Computed values

According to r²SCAN, Cr5Pt3 (space group #65) has a states at Fermi level with spin-orbit coupling of 0.52 per eV per atom and a cohesive energy with spin-orbit coupling of 4.44 eV/atom.

At the r²SCAN level, Mg2CrTi3S8 (space group #166) shows a bulk over shear modulus of 3.17, a longitudinal sound speed of 6.22 km/s, a transverse sound speed of 2.93 km/s, a mean sound speed of 3.30 km/s, a Debye temperature of 364 K and a minimum lattice thermal conductivity of 0.92 W/(m K).

According to r²SCAN, Li2CeSe2S (space group #65) has a formation energy of -1.67 eV/atom.

According to r²SCAN, Y5PdZn4 (space group P4/mmm) has a resistivity times mean free path along worst axis of 20.9 ×10⁻¹⁶ Ω m².

According to r²SCAN, Ba2IrPtGe (space group #129) has a reflectance (450 nm) of 34 %, a reflectance (550 nm) of 35 %, a reflectance (633 nm) of 34 % and a reflectance (650 nm) of 34 %.

According to HSE, RhSnBi (space group #216) has a calculated band gap of 0.00 eV.

According to r²SCAN, Rh3Si (space group #140) has a volume of 13.3 Å³/atom.

According to r2SCAN+rVV10, CsRbAl2Br8 (space group #148) has an electron density of states mass of 0.38 m_e, an effective density of conduction states at 300 K of 5.9e+18 per cm³, a distance to the next conduction band of 1.02 eV, a hole mass of 7.9 m_e, a hole density of states mass of 12 m_e and an effective density of valence states at 300 K of 1e+21 per cm³.

According to r2SCAN+rVV10, C6H10NNaO9S (space group #2) has an elastic constant (C45) of -4.3 GPa, an elastic constant (C46) of -1.3 GPa and an elastic constant (C56) of 0.3 GPa.

According to r²SCAN, HfZr5In6 (space group #71) has a plasma frequency of 4.64 eV, a rms Fermi velocity of 5.70 ×10⁵ m/s, a resistivity times mean free path of 13.5 ×10⁻¹⁶ Ω m², a lowest plasma frequency of 3.97 eV, a highest plasma frequency of 5.06 eV and a resistivity times mean free path along best axis of 11.5 ×10⁻¹⁶ Ω m².

According to HSE06 + spin-orbit coupling, PbSe (space group P63mc) has an electron mass in the lightest direction of 0.14 m_e, an electron mass in the heaviest direction of 0.21 m_e, an electron density of states mass of 0.53 m_e, an effective density of conduction states at 300 K of 9.7e+18 per cm³, a hole mass of 0.071 m_e and a hole mass in the lightest direction of 0.061 m_e. Experimentally, PbSe (Fm-3m) has a hole mass of 0.34 m_e (weighted average). Experimentally, PbSe (NaCl type, Fm-3m) has an electron mass of 0.3 m_e (300 K, density-of-states).

According to r²SCAN, Y3ZnAl3 (space group C2/m) has a shear modulus of 47.2 GPa, a Young's modulus of 116 GPa, a Poisson ratio of 0.22, a density of 4.21 g/cm³, a hydrostatic bulk modulus of 69.8 GPa and a universal anisotropy index of 0.26.

At the r²SCAN level, the 193Ir Mössbauer spectrum of Sr4CoIr3O12 (space group P-1) shows a mean isomer shift against Ir metal of -0.79 mm/s.

According to HSE, C26H10F8 (space group #2) has a calculated band gap of 3.17 eV.

At the r²SCAN level, hcp Au (space group P63/mmc) shows a states at Fermi level with spin-orbit coupling of 0.30 per eV per atom.

According to r²SCAN, Ca2Pd3As3 (space group Immm) has a volume of 19.8 Å³/atom.

According to r2SCAN+rVV10, Rb4SnO3 (space group Cc) has an electrons per atom (filled shells, Rb 4p) of 5.9, a band centre from the valence band top (filled shells, Rb 4p) of -11.28 eV, an electrons per atom (filled shells, Sn 5s) of 1.2, a band centre from the valence band top (filled shells, Sn 5s) of -5.02 eV, an electrons per atom (filled shells, Sn 5p) of 1.6 and a band centre from the valence band top (filled shells, Sn 5p) of -2.23 eV.

At the r²SCAN level, AlIrO4 (space group Cmmm) shows a log moment slope with log volume of 0.34 and a hydrostatic bulk modulus of 246 GPa.

According to r²SCAN, MgIr2Sn2 (space group #164) has a calculated band gap of 0.00 eV.

At the r2SCAN+rVV10 level, Ni5CoTe12 (space group #12) shows a field gradient Vzz (Co) of 2.08 ×10²¹ V/m², a field gradient's asymmetry (Co) of 0.05, a quadrupole coupling size (Co) of 21.1 MHz and a highest NQR line (Co) of 4.52 MHz.

At the r²SCAN level, MgCu4ZnGa2 (space group #123) shows an interband ε2 (3 eV) of 16 and an interband ε2 (5 eV) of 5.7.

At the r²SCAN level, Pd5AuH4 (space group C2/m) shows a states at the Fermi level per eV per atom of its element (Pd 4d) of 0.29, a states at the Fermi level per eV per atom of its element (Au 5d) of 0.13 and a states at the Fermi level per eV per atom of its element (H 1s) of 0.073.

According to r2SCAN+rVV10, Ba6SeS3Cl2 (space group C2/m) has a formation energy of -2.39 eV/atom.

At the r2SCAN + spin-orbit coupling level, C18H14OS2 (space group #2) shows a valence spin splitting of 0.00 meV, a valence spin splitting coefficient α of 0.00 eV Å, a conduction spin splitting of 0.00 meV and a conduction spin splitting coefficient α of 0.00 eV Å.